First-principles data

r2SCAN+U gives BaLuCo4O7 in Pna21 a volume of 13 Å^3/atom.